* ZrTiGe in P-62m, hexagonal, (10-10) surface plane, t_film = 12.2 Å: PBEsol γ_surf 2.4 J/m^2
* Ir4Co in I4/m, tetragonal: PBEsol mean density of states in a window of roughly ±0.4 eV centred on EF 1.130 states/eV per atom, spin polarization near EF -1.61 %, largest local magnetic moment (spin contribution) 1.132 Bohr magnetons
* Ca2PbI6 in P-31m, neutral H interstitial, 27-atom cell, from the pure elements: r2SCAN+rVV10 defect formation enthalpy ΔHf 2.1 eV
* NbMoSi in P-62m, hexagonal, (10-10) surface plane, t_film = 6.0 Å: PBEsol mean density of states in a window of roughly ±0.2 eV centred on EF 0.682 states/eV per atom
* Ag4CdGe2S7 in Cc: HSE06 calculated largest eigenvalue gap in the neighborhood of the Fermi level 1.865 eV, calculated E_LUMO − E_HOMO 1.865 eV
* Mo4S7Te in Cm, neutral S vacancy (site 6 of 7), 24-atom cell, from the pure elements: rev-vdW-DF2 defect formation enthalpy ΔHf 3.2 eV
* V2MoRu in P4/mmm: LDA mean density of states in a window of roughly ±0.4 eV centred on EF 0.712 states/eV per atom
* YbPdZn in Pnma: N12 (remark: doubtful: it includes the strain energy of another functional's geometry) heat of formation -0.7 eV atom⁻¹
* Sn2GeSSe5 in P3m1, trigonal, bismuth replacing tin (Bi_Sn) (site 1 of 2), 1/8 substitution: vdW-DF calculated E_LUMO − E_HOMO 0.000 eV
* Hf2Co2Zn in Immm, orthorhombic, (010) surface plane, t_film = 10.3 Å: HSE06 mean density of states in a window of roughly ±0.2 eV centred on EF 0.436 states/eV per atom
* TaV2Ru in F-43m, cubic, (110) surface plane, t_film = 6.5 Å: TM (remark: doubtful: it includes the strain energy of another functional's geometry) γ_surf 3.3 J/m^2
* NiAl2O4 in I41/amd, V substituting for Al, 1 in 8: HSE06 mean density of states in a window of roughly ±0.4 eV centred on EF 0.000 states/eV per atom, cell spin magnetic moment 8 Bohr magnetons, largest local magnetic moment (spin contribution) 1.740 Bohr magnetons
* Mg2FeRh4Ge in P4/mmm, tetragonal, neutral missing germanium atom (v_Ge), 32-site supercell, all Δμ = 0 relative to the elemental phases: PBEsol defect formation enthalpy ΔHf 4.1 eV
* Ba3Sr4O7 in Immm, orthorhombic, selenium replacing oxygen (Se_O) (site 4 of 4), 1/14 substitution: r2SCAN substitutional energy 2.4 eV
* RhAsTe in P2_1/c, monoclinic: MACE-MPA-0 (machine-learned potential) (remark: without LO-TO splitting) highest optical phonon frequency at Γ 226 1/cm
* Cd5S2Se3 in I-4m2, tetragonal: HSEsol calculated band gap Eg 1.5 eV
* Ta3Mo in P2_1/m, monoclinic, (100) surface plane, t_film = 10.6 Å: r2SCAN+SOC (remark: doubtful: it includes the strain energy of another functional's geometry) γ_surf 3.1 J/m^2
* scheelite gadolinium orthoniobate: PBEsol+SOC largest local magnetic moment (spin contribution) 6.742 Bohr magnetons, largest magnitude of the atomic orbital moment μL 0.015 Bohr magnetons
* RhPtO2 in R-3m, rhombohedral: PBEsol mean density of states in a window of roughly ±0.4 eV centred on EF 0.187 states/eV per atom
* La2AsTe in R-3m, rhombohedral: PBEsol+SOC mean density of states in a window of roughly ±0.2 eV centred on EF 0.462 states/eV per atom, ⟨vF⟩ 5.168 10⁵ m/s
* magnesium metasilicate post-perovskite in Cmcm, orthorhombic, beryllium replacing magnesium (Be_Mg), 1/6 substitution: PET-OMat-S (machine-learned potential) substitutional energy 0.8 eV
* BiFeAl2O6 in R3, rhombohedral, neutral missing oxygen atom (v_O) (3-fold site), supercell size: 40 atoms: r2SCAN (remark: not the ground state) max. displacement of host atoms 2.349 angstrom
* double perovskite Sr2YSbO6, (010) surface plane, t_film = 11.7 Å: MACE-MPA-0 (machine-learned potential) γ_surf 1.2 J/m^2
* FeRh2Co in I-4m2, tetragonal, neutral missing cobalt atom (v_Co), 32-site supercell, all Δμ = 0 relative to the elemental phases: HSE06 (remark: doubtful: it includes the strain energy of another functional's geometry) defect formation enthalpy ΔHf 2.1 eV
* Ti5In in Amm2: r2SCAN+D3(BJ) V/N 18 Å³/atom
* MnAg2Au6Cu2 in C2/m, monoclinic: PBEsol+DMFT largest persistent d-electron local moment in the paramagnet 3.848 Bohr magnetons, largest instantaneous d-shell magnetic moment 3.933 Bohr magnetons
* Mg3Y2Au4 in P-3m1, trigonal, (10-10) surface plane, t_film = 16.4 Å: r2SCAN (remark: doubtful: the cells may differ in a second way, such as a distortion that only some of them made, so their differences needn't come from the stated change) WF 3.4 eV
* PtSbAs in P213: GW (G0W0@r2SCAN) calculated band gap Eg 0.6 eV
* WCo in R-3m, rhombohedral: r2SCAN mean density of states in a window of roughly ±0.2 eV centred on EF 0.765 states/eV per atom, ⟨vF⟩ 4.910 10⁵ m/s, spin polarization near EF -8.75 %, largest local magnetic moment (spin contribution) 1.677 Bohr magnetons
* Ta5Ru3 in P4/mmm, (110) surface, 11.2 Å film: HSE06 calculated band gap Eg 0.0 eV
* FeSb2O6 in P42/mnm, (100) surface, 7.0 Å film: r2SCAN γ_surf 1.3 J/m^2
* Cs2TlMnCl6 in Fm-3m, cubic: PBEsol+DMFT largest persistent d-electron local moment in the paramagnet 4.465 Bohr magnetons, largest instantaneous d-shell magnetic moment 4.535 Bohr magnetons